According to r2SCAN, MgZr2N3 (Immm) has an atomic volume of 11.6 Å³/atom.
According to r2SCAN, Zr3BeB5 (R32) has an atomic volume of 10.7 Å³/atom.
At the r2SCAN level, HfNiSi (P63/mmc) (spin-paired calculation) shows an atomic volume of 14.9 Å³/atom.
At the r2SCAN level, Zr2Co6B (Fm-3m) shows an atomic volume of 11.8 Å³/atom.
According to r2SCAN+D4, Pt5Te6 (R-3m) has an atomic volume of 23.6 Å³/atom.
At the r2SCAN+rVV10 level, K5InSe4 (P21/m) shows an atomic volume of 33.1 Å³/atom.
At the r2SCAN level, ZnBe4Te5 (P3m1) shows an atomic volume of 23.8 Å³/atom.
At the r2SCAN level, AgAs2 (P21/c) shows an atomic volume of 22.9 Å³/atom.
According to HSE06, Li2Nb4O11 (R3c) has an atomic volume of 12.0 Å³/atom.
At the r2SCAN+rVV10 level, NiPdS3 (P21/m) shows an atomic volume of 19.4 Å³/atom.
At the r2SCAN level, ordered In0.5Al0.5S (I4/mcm) shows an atomic volume of 23.3 Å³/atom.
According to r2SCAN, La2NiIr3 (R-3m) has an atomic volume of 18.3 Å³/atom.
At the r2SCAN level, Ag2MgSiTe4 (I-4) shows an atomic volume of 31.3 Å³/atom.
According to r2SCAN+rVV10, Ba3AlSb3 (Cmce) has an atomic volume of 38.5 Å³/atom.
At the r2SCAN level, GdLu3O6 (Ibca) shows an atomic volume of 14.3 Å³/atom.
According to r2SCAN+rVV10, GaSn2Ge2 (I41/amd) has an atomic volume of 27.2 Å³/atom.
According to r2SCAN, DyNiSn4 (Cmmm) has an atomic volume of 23.2 Å³/atom.
At the r2SCAN+U level, Tl2Mo4O13 (P63) shows an atomic volume of 17.5 Å³/atom.
At the r2SCAN level, Tb2ReC2 (Pnma) shows an atomic volume of 16.7 Å³/atom.
According to rev-vdW-DF2, Ca5Bi2O5 (P4/mmm) has an atomic volume of 17.5 Å³/atom.
At the r2SCAN level, FePdSe (P4/nmm) shows an atomic volume of 19.6 Å³/atom.
At the r2SCAN level, Hf4CN3 (P-3m1) shows an atomic volume of 12.1 Å³/atom.
According to r2SCAN+U, KMoO2 (R-3m) has an atomic volume of 13.8 Å³/atom.
According to r2SCAN+rVV10, Ca2PbSiO4I2 (P-1) has an atomic volume of 21.5 Å³/atom.
At the r2SCAN level, K3Y2ScS6 (C2/m) shows an atomic volume of 24.9 Å³/atom.
At the r2SCAN level, Sc3TeS (P21/m) shows an atomic volume of 21.2 Å³/atom.
According to r2SCAN, La6Ni6P16S (R3m) has an atomic volume of 18.3 Å³/atom.
According to r2SCAN, OsBe (P-6m2) has an atomic volume of 11.6 Å³/atom.
According to r2SCAN, W3Mo (Fm-3m) has an atomic volume of 15.8 Å³/atom.
At the r2SCAN+U level, K2ZnV2O7 (P-421m) shows an atomic volume of 16.5 Å³/atom.
At the r2SCAN level, Fe3Ni (Fm-3m) shows an atomic volume of 11.6 Å³/atom.
According to HSE06, Be3AlPSe3 (Pmc21) has an atomic volume of 17.9 Å³/atom.